Simulation summary

With HSE03, we obtain for Mg4CuGa in I422 a lowest optical-branch frequency at the BZ center (negative for an imaginary mode) of 116.4 1/cm.
With WC, we obtain for GaN (gallium mononitride) a lowest optical-branch frequency at the BZ center (negative for an imaginary mode) of 137.1 1/cm.